Formula & Symmetry & Method & Result \\
\hline
hP16-WB3 & P63/mmc & r2SCAN & nearest neighbours (B–B) 1.71 Å; nearest neighbours (W–B) 2.33 Å \\
Hf6C4P & Cmcm & r2SCAN & nearest neighbours (Hf–C) 2.22 Å; nearest neighbours (Hf–P) 2.58 Å \\